Calculated properties

amorphous phase of Sc2O3, one Ne atom | rev-vdW-DF2 on r2SCAN+rVV10 geometries (remark: not checked against measurements; a learned potential made the glass; in some cells one of the path's saddles is unconfirmed, so the barrier may be too low, or a lower path may be missing, or the gas only turns or shifts at the saddle) | median permeation barrier over 5 cells (highest point on the lowest-barrier path through the glass, relative to the free gas): 2.74 eV | diffusion energy barrier ΔE_diff (top of the easiest pathway through the glass, with the lowest-energy site as zero), median value for 5 cells: 1.75 eV
clean Al(111), Cl atom (in Cl4Ta; bonded to Ta, and to Al of the surface; one of 2 alike) of the adsorbed product of the step TaCl5 → TaCl4* + Cl*, θ = 0.91 nm⁻² | r2SCAN on r2SCAN+rVV10 geometries (remark: the product may have lower forms) | Bader effective charge of chlorine in the ground state: -0.74 e | Bader atomic charge q(Cl) in the core-hole final state, hole charge counted: -0.11 e | increase in the adsorbate's Bader electron population with the core hole (an overestimate of the charge transfer): 0.67
interfacial O vacancy in the SiO2/Si(001) model 3, 0.1 Å into the amorphous SiO2 from interface 1, total charge 0, reaction: Si-Si + NH3 → Si-NH2 + H-Si | r2SCAN+rVV10 (remark: one path at one site in one model; the bonds that change differ from those named; not checked against measurements) | formation energy of the initial state from the neutral site and gas-phase NH3: 0.08 eV | energy of the transition state with respect to the neutral site plus free NH3: 1.71 eV | E_FS − E(site⁰) − E(NH3, gas): -0.28 eV
the reaction Rh(CH2CHCH2)(CO)2* → Rh(CH2CHCH)(CO)2* + H* on Al/Rh-terminated RhAl(110) precovered with 5.9 CH3 per nm², 1.01 nm² cell | harmonic transition-state theory on optB88-vdW//rev-vdW-DF2 (remark: the same calculation in rev-vdW-DF2 missed its lab check on clean surfaces' barriers; the barrier may be too high, as the path starts above the reactants' lowest state; the layer rearranges into a higher form than its reference, and a lower one may exist; may be too fast, as any rise to the separated fragments isn't counted) | log10 k_fwd (s⁻¹) at 200 °C: -4.3 | log10 k_fwd (s⁻¹) at 300 °C: -1.2 | log10 k_fwd (s⁻¹) at 400 °C: 1.0 | log10 of the reactive uptake coefficient at 300 °C, excluding site blocking by the layer: -3.2
solution-phase equilibrium [Au(C2HO4)(H2O)3]²⁺ ⇌ [Au(C2O4)(H2O)2]⁺ + H⁺ + H2O (solvent: water), ligand, in any protonation state: oxalate | PBE0-D3(BJ)/SMD//B3LYP-D4 with 12 explicit outer waters (remark: the same calculation in ωB97M-V/SMD missed its lab check; the method's mean absolute error on like measurements is 2.2 log units; a species may have a lower form) | dissociation constant (pKa, 25 °C): -7.6
a-GaZnO (Ga:Zn = 1:5), H atom (neighbours Ga at 1.61 Å (which has 3 O), Zn at 1.92 Å (3 O); nearest O at 2.77 and 2.78 Å) at an O vacancy holding one H (charge 0; as H on metal; the missing O was bonded to 2 Ga and 1 Zn; nearest metals Ga at 1.7 Å, Zn at 2.0 Å, Ga at 2.9 Å, Zn at 3.0 Å and Zn at 3.3 Å) | HSE06 on r2SCAN geometries (remark: a learned potential made the glass; it may ionize in a larger cell; this form is never the stable one in HSE06) | s-projected atomic spin population (PAW sphere): 0.004 electrons
beta-silicon nitride, complex formed by interstitial H and interstitial H, total magnetic moment 1 μB for q = -1 and 0 μB for q = -2, metastable configuration at q = -2 | r2SCAN (remark: one charge is never the lowest (negative U); the pair isn't bound at some charges; such values missed their lab check) | relaxation energy in charge state -1, from the equilibrium geometry of charge state -2: 2.01 eV | Huang–Rhys factor in charge state -1, starting from the geometry of charge state -2: 41 | effective phonon frequency ħΩ for charge state -1 in the -1/-2 configuration coordinate diagram: 45 meV | effective phonon frequency ħΩ for charge state -2 in the -1/-2 configuration coordinate diagram: 52 meV | full width at half maximum of the emission band at 0 K for hole capture at charge -2: 0.80 eV
MoCl5 adsorbed on H-precovered (14.8 nm⁻²) Si-terminated Mo3Si(110), slab cell with a surface area of 1.35 nm² | rev-vdW-DF2 (remark: this method missed its lab check on clean surfaces; the layer rearranges into a higher form than its reference, and a lower one may exist; it may split as it lands) | change in adsorbate binding energy from the clean surface (positive = weakened, negative = strengthened): 0.50 eV
CH3-precovered (7.8 nm⁻²), Si-terminated NbSi2(10-12) with adsorbed SiHCl3, slab cell with a surface area of 1.53 nm² | RPBE//rev-vdW-DF2 (remark: the same calculation in rev-vdW-DF2 missed its lab check on clean surfaces; the surface itself rearranges; may include a further rebuilding of the surface) | E_ad (negative = bound): 0.20 eV
an extra Rh atom in amorphous MgAl2O4, charge -1, mean over cells' lowest sites | r2SCAN (remark: this method missed its lab check; a learned potential made the glass) | first-neighbour distance of the Rh atom: 2.10 Å
Hacac* → acac* + H* on the Rh(100) surface, Hacac: acetylacetone (enol), acac: acetylacetonate | harmonic transition-state theory on rev-vdW-DF2 (remark: this method missed its lab check on barriers) | log10 k_fwd (s⁻¹) at 200 °C: 5.4 | log10 k_fwd (s⁻¹) at 300 °C: 6.9 | log10 k_fwd (s⁻¹) at 400 °C: 7.9 | log10 of the reverse rate constant in s⁻¹ at 300 °C, per site at unit coverages: 5.3 | reactive sticking coefficient at 300 °C (log10): 0.0
amorphous In-Ga-Zn oxide (In:Ga:Zn = 3:2:1), O atom (of a hydroxyl; neighbours Zn at 2.03 Å (which has 3 O), In at 2.23 Å (6 O); H at 0.985 Å; 0.98 Å from the defect) at interstitial H (charge +1; as a hydroxyl; nearest metals Zn at 2.4 Å, In at 2.6 Å, Zn at 2.8 Å, Ga at 3.2 Å and Ga at 3.4 Å) | r2SCAN (remark: not checked against measurements; a learned potential made the glass; without the cell's charged background, about 0.2 eV higher per unit of positive charge; with the core hole its sign may differ) | initial-state ΔBE(O 1s) vs. the O mean in the defect-free film: 0.36 eV | initial-state ΔBE(O 1s) vs. the same atom without the defect: 0.53 eV
gaseous Sr(OH), name: hydroxostrontium | G0W0@ωB97X-D3(BJ)//ωB97X-D3(BJ) (remark: not checked against measurements) | electron binding energy of occupied level 1, numbered downward from the highest with degenerate levels taken together: 5.4 eV | electron binding energy of occupied level 2, numbered downward from the highest with degenerate levels taken together: 9.8 eV | electron binding energy of occupied level 3, numbered downward from the highest with degenerate levels taken together: 14.4 eV | electron binding energy of occupied level 4, numbered downward from the highest with degenerate levels taken together: 27.9 eV
silicon-I, complex formed by a substitutional Se atom and a substitutional As atom, charge 0, spin 1/2, about C3v symmetry, nucleus: Se with 3 Si at 2.41 Å, part of the defect, 2.41 Å from the atom with the most spin | HSE06 (remark: probably depends on the cell's size) | N↑ − N↓ in the atom's Voronoi cell: 0.022 electrons | s-projected spin magnetization within the atom's PAW sphere: 0.029 electrons | p-orbital spin population in the atom's PAW sphere: -0.014 electrons | atomic d spin population ρ_d (PAW sphere): 0.003 electrons
NbN (niobium mononitride) (#187), vacancy-assisted Au migration, substitutional on the Nb site, paired with V_Nb | r2SCAN (remark: not checked against measurements) | E_b(solute–vacancy), with E_b > 0 for attraction: 0.41 eV
Mo (molybdenum) (#229), Ta_Mo + O_i defect complex, 108 atoms in the defect-free supercell | PBEsol on rescaled r2SCAN geometries (remark: not checked against measurements) | binding energy of the lowest-energy configuration found (positive = attractive): 0.277 eV
breaking of the Si–O bond (Si(OH)2-O in ring Si(OH)2O(SiH2O)4, cluster model of SiO2) by H3PO4 and H3O⁺ in aqueous solution, associative route in 1 M pre-associated etchant with 3 extra explicit solvent waters | ωB97M-V/SMD//B3LYP-D4 (remark: this method missed its lab check) | free energy of the pre-reaction complex with respect to the isolated reactants at 25 °C: 24.5 kJ mol⁻¹ | first transition-state free energy referenced to the reactants at infinite separation (silicon–oxygen bond formation, 25 °C): 64.9 kJ mol⁻¹ | relative Gibbs energy of intermediate 1 (adduct, 25 °C, separated reactants = 0): 54.8 kJ mol⁻¹ | G(TS2) − G(separated reactants) for H transfer at 25 °C: 63.7 kJ mol⁻¹ | Gibbs free energy change from the separated reactants to the second intermediate, an adduct, at 25 °C: 62.4 kJ mol⁻¹ | relative Gibbs energy of the post-reaction complex (25 °C, separated reactants as zero): 37.6 kJ mol⁻¹
clean Ru(0001), band of the C-H stretch of CH bonded to two C and two Ru (2 modes per cell) at the reacting site after the step RuCp2 → C10H9Ru* + H* (RuCp2 dissociates at a C-H bond of a ring), 1.0 nm² per periodic cell | r2SCAN+rVV10 (remark: such values missed their lab check in r2SCAN+rVV10; the product may have lower forms) | lowest harmonic frequency in the band: 3125 cm⁻¹ | harmonic wavenumber of the highest mode in the band: 3130 cm⁻¹
monoclinic HfO2 (P21/c), In on Hf's site next to interstitial H, net spin 0 μB at charge 0 and 1 μB at charge -1 | HSE06 (remark: one charge is never the lowest (negative U); such values missed their lab check) | relaxation energy in charge state 0, from the equilibrium geometry of charge state -1: 1.01 eV | Huang–Rhys factor in charge state 0, starting from the geometry of charge state -1: 25 | effective phonon frequency ħΩ for charge state 0 in the 0/-1 configuration coordinate diagram: 33 meV | effective phonon frequency ħΩ for charge state -1 in the 0/-1 configuration coordinate diagram: 30 meV
perovskite SrTiO3 with 4 Sr replaced by Ba in a supercell of 8 formula units, one quasi-random cell, (111) film at -2% biaxial strain, space group Cc | r2SCAN+rVV10 (remark: not checked against measurements; for one orientation of the dopants) | ECN of Ba: 11.9 | maximum displacement of barium atoms from their ideal sites: 0.05 Å | average Ti bond length: 1.947 Å | smallest nearest-neighbor distance around Ti: 1.882 Å | ECN of Ti: 5.8 | maximum displacement of titanium atoms from their ideal sites: 0.10 Å
amorphous phase of InGaZnO4, reaction In-O + NH3 → In-NH2 + H-O of one molecule with one In-O bond, saddle-point configuration, typical In–O bond 2.14 Å, attacked In with 6 O, leaving O bonded to 1 Ga and 2 In, angles to the bond 120° and 131° | r2SCAN+rVV10 (remark: a learned potential made the glass; other bonds change too) | Bader charge on In at the site of attack: 1.89 e | Bader charge q(O) of the leaving atom: -1.33 e | q_Bader(N of the molecule): -1.42 e | Bader charge on the transferred H atom: 0.58 e
C-type yttria, Y vacancy, Y site with 6 O ligands, mean bond length 2.28 Å, net spin moment 1 μB when the charge is 0 and 0 μB when it is -1 | HSE06 (remark: one charge is never the lowest (negative U); such values missed their lab check) | photoluminescence linewidth at 0 K for recombination of a conduction-band electron with the defect in charge state 0: 0.61 eV
CuInP2S6-type monolayer of CuBiP2S6 in its polar form, the polar form is taken with its dipole pointing up, in an applied vertical field D/ε0, positive upward, atoms held fixed, steps are vacuum above minus below, without the applied field's own drop | r2SCAN+rVV10 (remark: not checked against measurements) | Δφ (D/ε_0 = -2 V/nm): -761.3 mV | Δφ (D/ε_0 = -1 V/nm): -240.1 mV | Δφ (D/ε_0 = -0.4 V/nm): 72.5 mV | Δφ (D/ε_0 = 0 V/nm): 281.0 mV | Δφ (D/ε_0 = 0.4 V/nm): 489.4 mV | Δφ (D/ε_0 = 1 V/nm): 802.1 mV
hydroxylated (1-102) surface of α-Al2O3 at OH coverages of 4.1 nm⁻² (terminal) and 4.1 nm⁻² (bridging), band of the bend of OH bonded to Al (the lower in wavenumber of 2 such; one mode per cell) at the reacting site after the step O-H* + HfCl4 → O-HfCl3* + HCl, 1.2 nm² per periodic cell | PBEsol (remark: such values missed their lab check in r2SCAN+rVV10; the product may have lower forms) | ν̃_harm: 759 cm⁻¹
interstitial H near the a-HfO2/a-SiO2 interface, 0.1 Å from interface 1 in a-HfO2, bonded to 1 O for q = +1 and to 1 Si for q = -1 | HSE06 (remark: one site in one model) | net magnetic moment (spin only) in charge state +1: 0.00 Bohr magnetons | H–O bond length, the shortest bond of the H atom, in charge state +1: 1.002 Å | q_IAO(H), charge state +1: 0.39 e
amorphous Ga-Zn oxide (Ga:Zn = 2:1), Ga atom (bonded to 5 O; 3.60 Å from the defect) at an O vacancy with one H 2.0 Å away (charge -1; as H on metal; the missing O was bonded to 2 Ga and 2 Zn; the metals nearest to the vacant site are Ga at 1.5 Å, Zn at 1.6 Å, Ga at 2.0 Å, Zn at 2.7 Å and Zn at 2.8 Å) | HSE06 on r2SCAN geometries (remark: such values missed their lab check; a learned potential made the glass; metals trap two of the electrons) | ⁷¹Ga C_Q: -7.0 MHz
bixbyite In2O3(111) with a bridging hydroxyl coverage of 3.4 OH/nm², reaction O-H* + GaMe3 → O-GaMe2* + CH4 (first ligand exchange), in-plane supercell area 1.78 nm² | HSE06-D3(BJ)//r2SCAN+rVV10 (remark: not checked against measurements) | E_ads before reaction (negative = bound): -1.56 eV | reaction energy from separated reactants to separated products: -1.46 eV | energy of the separated products relative to the separated reactants, at the best site found: -2.19 eV | energy change from separated reactants to products still adsorbed on the surface: -1.71 eV | desorption energy of the gas-phase product: 0.25 eV
the reaction Ta(NH2)I5* → Ta(HI)(NH)I4* on N-terminated ε-TaN(10-11) | optB88-vdW//rev-vdW-DF2 (remark: this method puts whole depositions too far uphill) | ΔE_rxn (species adsorbed separately): 0.92 eV
W (tungsten) (#223), Pd_i diffusion | r2SCAN (remark: not checked against measurements) | highest saddle-point energy along the Pd diffusion path relative to bulk Pd: 8.02 eV
wurtzite AlN (P63mc), Be on Al's site next to a vacancy of N, net spin 0 μB at charge 0 and 1 μB at charge -1 | HISS | configuration-coordinate difference ΔQ between the q = 0 and q = -1 equilibrium geometries: 1.56 amu^½ Å | ΔR_max between charge states 0 and -1: 0.15 Å
α-Ga2O3 (R-3c) doped with Ge on 6.25% of the Ga sites (2.6×10²¹ cm⁻³), non-SOC calculation, ordered array of neutral impurities, host at its undoped r2SCAN lattice constants | HSE06 on r2SCAN geometries (remark: this method missed its lab check) | optical effective mass along the c axis (undoped host, rigid bands, same electron concentration): 0.538 m_e | in-plane (⊥ c) electron optical mass for the rigid-band host at equal carrier concentration: 0.501 m_e
bare monoclinic ZrO2(001), ordered monolayer of the carboxylic acid C11H5F17O2 (R-COOH → RCOO* + H*, R = 1H,1H,2H,2H-perfluorodecyl, H* on a surface anion), 2.48 molecules per nm², 2 per cell | rev-vdW-DF2 (remark: includes a rearrangement of the surface) | number of gauche torsions along the tails, N_g: 0 per cell | mean number of surface anchoring bonds: 2 per molecule | bond length ⟨r(O_mol–Zr_surf)⟩: 2.21 Å